First-principles data

crystal	space group	case	theory	result
triclinic Cr2O5Te	P-1	-	r2SCAN meta-GGA	shear modulus 35 GPa; Young's modulus 91 GPa
CoZrO4	P2/c	neutral O vacancy, O-rich	r2SCAN meta-GGA	formation energy 1.50 eV